At the RPBE ΔSCF on r2SCAN+rVV10 geometries level, a C atom (in C2H5Zn; bonded to 2 H, C and Zn) of the adsorbed product of the step ZnEt2 → ZnEt* + Et* on clean TiN(100) surface (areal coverage of 0.86 per square nanometer) (remark: not checked against measurements; the product may have lower forms) shows a core-level C 1s binding-energy shift (relative to C bonded to 2 H, C and Zn in gaseous ZnEt2, after adding the adsorbate-free surface's work function) of -2.89 eV.